Calculated properties

B11 TiAu (P4/nmm); BLYP; density of states within about 0.4 eV of the Fermi level 0.624 states/eV per atom
Co2NiCuIn4 (#25); SevenNet-0 (machine-learned potential); shear modulus (Hill average) 15.35 GPa; Young's modulus (Hill average) 44.14 GPa; highest zone-centre vibration of the computed cell 209.3 cm⁻¹; Poisson's ratio (Hill average) 0.438; longitudinal speed of sound in a polycrystal 3.885 km/s; transverse speed of sound in a polycrystal 1.291 km/s